Task: estimate the rMS-RPBEl result for ZrRu2Ge2 [I4/mmm].
Answer: electronic density of states near the Fermi level (within about 0.4 eV) 0.434 states/eV per atom

Q: What does HISS give for LaCuHg2 [Cmcm]?
A: The electronic density of states near the Fermi level (within about 0.4 eV) is 0.519 states/eV per atom.

Q: What does DFT (PBEsol) give for monoclinic Rb₂K₂AgAuP₂ [C2] (1 + 1 superlattice)?
A: The volume per atom is 28.8 Å^3/atom.

Q: What does DFT (r2SCAN) give for trigonal Na₂Cu₂BrClI₂ [P3m1] (1 + 1 superlattice)?
A: The harmonic mean of the directional hole effective masses is 0.747 m0.

Task: estimate the DFT (PBEsol) result for tetragonal Ta-Mo-Rh compound TaMoRh₂ [P4/mmm] (1 + 1 superlattice).
Answer: elastic tensor component C33 468.4 GPa, elastic tensor component C44 148.1 GPa, Hill-averaged Poisson ratio 0.310, vL (polycrystal) 5.705 km/s, S-wave velocity of the polycrystalline material 2.994 km/s and Debye temperature from elastic constants 406.0 K

Q: What does DFT (PBEsol) give for tetragonal Ru-In-Sn compound RuInSn [P4/nbm] (2 + 2 superlattice)?
A: The E_form is -0.12 eV/atom.

Q: What does PET-OMAD-S (machine-learned potential) give for monoclinic Cu-Au-Ag-In compound CuAuAgIn [P2₁/m] (2 + 2 superlattice)?
A: The E_form is -0.05 eV/atom.

Q: What does MACE-MPA-0+D3(BJ) (machine-learned potential) give for BaSrCaSnO [Pmmm] (1 + 1 superlattice)?
A: The B0 is 48 GPa.